Simulation summary

- hexagonal palladium monotelluride, ε_biax = +0.5% in the (0001) plane: WC density of states within about 0.2 eV of the Fermi level 0.526 states/eV per atom, mean Fermi velocity 5.735 10⁵ m/s
- Bi2Te3-type indium sesquitelluride in R-3m, -2.4% uniaxial deformation along [0001]: LDA+SOC density of states within about 0.2 eV of the Fermi level 0.306 states/eV per atom